compound; symmetry; system; method; remark; result; lab value
HfN2W; #187; -; DFT-LDA; doubtful: it includes the strain energy of another functional's geometry; formation energy -1.53 eV per atom; -
Hf2Si3Ti2V; #6; ε_biax = +1.5% in the (010) plane; DFT (PBE); -; V/N 16.8 Å³ per atom; -
AlN3Sc2; #71; shear strain of +6.75% between the [001] and [100] directions; GW (G0W0 from PBE); -; calculated VBM–CBM gap 1.41 eV; -
AuGeLa; #186; -; DFT (PBEsol); doubtful: it includes the strain energy of another functional's geometry; formation energy -0.89 eV per atom; -
As2Co2Sr; #139; -; r2SCAN meta-GGA; -; total magnetic moment per atom 0.27 μB/atom; -
MoS2Se2Ta; #156; pressurized to 6 GPa; LDA+SOC; -; calculated VBM–CBM gap 0.00 eV; -
Y3In5N8; Cmm2; +2.4% biaxial strain in the (001) plane; GLLB-SC; -; calculated VBM–CBM gap 1.71 eV; -
Hf2TiVO8; Cm; -; DFT (PBEsol); -; formation energy -3.16 eV per atom; -
STeZn2; #156; ε_biax = -2.25% in the (11-20) plane; DFT (PBEsol); -; calculated VBM–CBM gap 0.16 eV; unstrained ZnS0.5Te0.5 (alloy): band gap = 2.36 eV
BiCsO2; #15; -; r2SCAN meta-GGA; -; lowest optical phonon frequency at Γ (imaginary shown as negative) 47.50 cm^-1; -
Nb2S3Se; #156; -; DFT-LDA; doubtful: it includes the strain energy of another functional's geometry; formation energy -1.14 eV per atom; -
BaO3Sn; #74; relaxed from Pnma; SevenNet-l3i5 (machine-learned potential); -; ΔE (vs. Imma phase) 0.00 meV atom⁻¹; -